Simulation summary

ordered Si₀.₅Ge₀.₅C (Cm) was studied in PBEsol, where its highest zone-centre vibration of the computed cell equals 823.8 cm⁻¹ and its energy of mixing from SiC and GeC in the P63mc structure equals 1.580 meV/atom.

Within MACE-MPA-0 (machine-learned potential), C2 Cd1 Ga1 Sc1 (P4̄m2) is found to have a highest zone-centre vibration of the computed cell of 532.2 cm⁻¹.

Within MACE-MPA-0 (machine-learned potential), ordered Hf₀.₅Zr₀.₅SnO₄ (I4̄) is found to have a highest zone-centre vibration of the computed cell of 693.1 cm⁻¹.

Within PBEsol+U, Ca2 O6 Sn1 Ti1 (R3) is found to have a highest zone-centre vibration of the computed cell of 637.9 cm⁻¹ and an energy of mixing from CaTiO3 and CaSnO3 in the R-3 structure of 23.21 meV/atom.

Within PBE, ordered BeSe₀.₇₅S₀.₂₅ (P4̄3m) is found to have a highest zone-centre vibration of the computed cell of 614.2 cm⁻¹ and an energy of mixing from BeSe and BeS in the F-43m structure of 11.25 meV/atom.

Within GFN1-xTB (tight binding), ordered Al₀.₂₅In₀.₅Ga₀.₂₅N (Cm) is found to have a highest zone-centre vibration of the computed cell of 486.7 cm⁻¹.

O8 Sn1 V3 (Immm) was studied in CHGNet 0.3.0 (machine-learned potential), where its highest zone-centre vibration of the computed cell equals 652.2 cm⁻¹ and its energy of mixing from VO2 and SnO2 in the P42/mnm structure equals -4.623 meV/atom.

ZrSn2SiO8 (Cm) was studied in rigid-ion Morse (force field), where its highest zone-centre vibration of the computed cell equals 1007 cm⁻¹.

ordered PbSe₀.₇₅S₀.₂₅ (Pm3̄m) was studied in MACE-MPA-0 (machine-learned potential), where its highest zone-centre vibration of the computed cell equals 86.60 cm⁻¹.

ordered Na₀.₅Li₀.₅AgCl₂ (Pmm2) was studied in PET-MAD-S 1.6 (machine-learned potential), where its highest zone-centre vibration of the computed cell equals 230.4 cm⁻¹ and its energy of mixing from NaAgCl2 and LiAgCl2 in the Pmmn structure equals 8.806 meV/atom.

Within r2SCAN, rubidium cadmium bromide (Pm3̄m) is found to have a highest zone-centre vibration of the computed cell of 189.8 cm⁻¹.

Within SevenNet-l3i5 (machine-learned potential), ordered CuAl₀.₅In₀.₅F₄ (Immm) is found to have a highest zone-centre vibration of the computed cell of 525.7 cm⁻¹.

Within revPBE, ordered HgSe₀.₅S₀.₅ (P4̄m2) is found to have a highest zone-centre vibration of the computed cell of 242.5 cm⁻¹ and an energy of mixing from HgS and HgSe in the F-43m structure of 4.926 meV/atom.

Within PET-OMat-S (machine-learned potential), Al8 Cu3 Pt1 Ta4 (Immm) is found to have a highest zone-centre vibration of the computed cell of 329.9 cm⁻¹.

ordered InAs₀.₅P₀.₂₅Sb₀.₂₅ (P4̄2m) was studied in GFN1-xTB (tight binding), where its highest zone-centre vibration of the computed cell equals 317.3 cm⁻¹ and its energy of mixing from In4P3Sb and In4As3Sb in the P-43m structure equals -9.904 meV/atom.

Within PET-OMat-S (machine-learned potential), Al4 Co1 Ru1 (I4/mmm) is found to have a highest zone-centre vibration of the computed cell of 443.5 cm⁻¹.

Within PET-OMAD-S (machine-learned potential), a sheet of ordered Al₀.₅Ga₀.₅Te₀.₅Se₀.₅ is found to have a highest zone-centre vibration of the computed cell of 380.0 cm⁻¹.

A sheet of Bi1 Br4 O4 Sb3 was studied in PET-OMat-S (machine-learned potential), where its highest zone-centre vibration of the computed cell equals 500.9 cm⁻¹.

Within PBE, ordered InSb₀.₅As₀.₅ (P4̄m2) is found to have a highest zone-centre vibration of the computed cell of 185.3 cm⁻¹ and an energy of mixing from InSb and InAs in the F-43m structure of 21.08 meV/atom.

Within PBEsol, ordered Hf₀.₇₅Zr₀.₂₅O₂ (I4̄2m) is found to have a highest zone-centre vibration of the computed cell of 699.1 cm⁻¹ and an energy of mixing from ZrO2 and HfO2 in the P42/nmc structure of 0.270 meV/atom.

A sheet of ZrSe2 was studied in r2SCAN, where its highest zone-centre vibration of the computed cell equals 260.2 cm⁻¹.

Within PBEsol, B3 Ga1 P1 Sb3 (R3m) is found to have a highest zone-centre vibration of the computed cell of 590.5 cm⁻¹ and an energy of mixing from GaB3P4 and GaB3Sb4 in the P-43m structure of 70.22 meV/atom.

Within PBE, antifluorite lithium selenide is found to have a highest zone-centre vibration of the computed cell of 451.1 cm⁻¹.

Within PBEsol, TaTe4 (P4/mcc) is found to have a highest zone-centre vibration of the computed cell of 182.6 cm⁻¹.

Al4 La3 O12 Y1 (Im3̄m) was studied in SevenNet-0+D3(BJ) (machine-learned potential), where its highest zone-centre vibration of the computed cell equals 759.2 cm⁻¹.

Within r2SCAN+D3(BJ)-ATM+SOC, SrCaHgSn (I-4m2) is found to have a highest zone-centre vibration of the computed cell of 169.6 cm⁻¹ and an energy of mixing from Sr2HgSn and Ca2HgSn in the Fm-3m structure of 10.95 meV/atom.

Within GFN1-xTB (tight binding), ordered Ga₀.₅Al₀.₅As₀.₅P₀.₅ (I2₁2₁2₁) is found to have a highest zone-centre vibration of the computed cell of 393.8 cm⁻¹ and an energy of mixing from GaAlP2 and GaAlAs2 in the P-4m2 structure of -26.95 meV/atom.

Within PBE, Sr2TiSnO6 (Fm-3m) is found to have a highest zone-centre vibration of the computed cell of 787.8 cm⁻¹.

ordered In₀.₇₅Ga₀.₂₅N (P4̄3m) was studied in PET-MAD-S 1.6 (machine-learned potential), where its highest zone-centre vibration of the computed cell equals 615.8 cm⁻¹ and its energy of mixing from GaN and InN in the F-43m structure equals 31.50 meV/atom.

Se1 Te2 (C2) was studied in r2SCAN+rVV10, where its highest zone-centre vibration of the computed cell equals 183.6 cm⁻¹ and its energy of mixing from Te and Se in the P3121 structure equals -18.73 meV/atom.

Ba2ZnCdO2Se2 (Pm) was studied in MACE-MPA-0 (machine-learned potential), where its highest zone-centre vibration of the computed cell equals 514.6 cm⁻¹.

Within LDA, ordered Sc₀.₂₅Al₀.₇₅N (Pm3̄m) is found to have a highest zone-centre vibration of the computed cell of 729.8 cm⁻¹ and an energy of mixing from ScN and AlN in the Fm-3m structure of 167.0 meV/atom.